At the HSE level, an N vacancy near the interface of Al2O3 on GaN(0001) (1.5 Å into the GaN from interface 1, the Ga face, (0001), of GaN against Al2O3) (remark: one site in one model; a metastable level; the defect moves or rebonds away from this site; includes a wider rearrangement of the stack; this method missed its lab check) shows an energy of the +3/+2 transition level relative to the valence-band edge of GaN of 2.05 eV and an energy of the +2/+1 transition level relative to the valence-band edge of GaN of 0.92 eV.
At the HSE level, an O vacancy near the interface of SiO2 on the polar faces of GaN (4.8 Å into the amorphous SiO2 from interface 2, the N face, (000-1), of GaN against SiO2, at a site bonded to 2 Si) (remark: one site in one model; a metastable level; this method missed its lab check) shows an energy of the +1/0 transition level relative to the valence-band edge of GaN of 0.94 eV, an energy from the +1/0 defect transition level up to the GaN CBM of 2.27 eV, a defect level (+1/0) above EV of a-SiO2 of 1.97 eV and an E_CBM(a-SiO2) − ε(+1/0) of 5.51 eV.